Computed values

DFT (r2SCAN) gives BeCaIrO₅ in No. 15 a mass per unit volume of 6.06 g cm⁻³ and a cohesive energy of 5.33 eV per atom. hybrid DFT (HSE06) predicts that AsCuMg in No. 62 has a calculated E_g of 0.14 eV.